Calculated properties

Crystal	Symmetry	Case	Method	Remark	Result
HfRhNi₂	P4/mmm, #123	substitutional palladium on the rhodium site (Pd_Rh), substituted fraction x = 1/8	r²SCAN	-	DOS within ~0.4 eV of E_F 0.541 states/eV per atom; spin polarization around the Fermi energy -45.33 %; net magnetic moment of the simulation cell (spin only) 4.347 μ_B; maximum site-projected spin moment 0.295 μ_B
CsIn₅S₈	C2/m, #12	neutral vacant sulfur site (Va_S) (site 3 of 4), simulation box of 42 atoms	sX-LDA	-	calculated largest gap near E_F 1.188 eV; calculated E_LUMO − E_HOMO 1.188 eV
CaCuIn	P31m, #157	neutral vacant copper site (Va_Cu) (next to 3 Ca and 6 In), simulation box of 27 atoms	LDA	-	DOS within ~0.4 eV of E_F 0.566 states/eV per atom
SmCoIn5	P4/mmm	neutral In vacancy (12-fold site), 28-atom cell	SOGGA	not the ground state	DOS within ~0.4 eV of E_F 1.594 states/eV per atom; spin polarization around the Fermi energy 66.18 %; net magnetic moment of the simulation cell (spin only) 22.91 μ_B; maximum site-projected spin moment 5.417 μ_B
Ca2Pd6Sb	C2/m	-	PET-MAD-S 1.6 (machine-learned potential)	-	G_H 29.83 GPa; Hill Young's modulus E_H 81.58 GPa; Poisson's ratio (Voigt–Reuss–Hill average) 0.368; longitudinal sound speed in the polycrystalline material 4.193 km s⁻¹; S-wave velocity of the polycrystalline material 1.918 km s⁻¹; Debye temperature from elastic wave velocities 240.7 K
Ca₂Ag₄ZnAl₃	P-4m2, #115	-	r²SCAN	-	DOS within ~0.4 eV of E_F 0.483 states/eV per atom
CuInSn₂	P4/mmm, #123	neutral vacant indium site (Va_In), 32-site supercell, all Δμ = 0 relative to the elemental phases	r²SCAN	-	formation energy 0.05 eV
Sc2ZrCoCu2Al3	Amm2	-	GGA-PBEsol	-	atomic volume 16.0 Å^3/atom
Cu4Zn2Si2Te7Se	P1	-	PET-OMAD-S (machine-learned potential)	-	atomic volume 25.5 Å^3/atom
BaPdCuSb₂	P4/nmm, #129	(100) surface plane, t_film = 9.3 Å	r2SCAN+SOC	-	DOS within ~0.2 eV of E_F 0.408 states/eV per atom
La₃Mn₂Sb₃O₁₄	R-3m, #166	-	SevenNet-0 (machine-learned potential)	-	atomic volume 13.7 Å^3/atom
Na3ScF6	P21/c	(001) surface, 4.1 Å film	r2SCAN+D3(BJ)	-	electron affinity χ 0.78 eV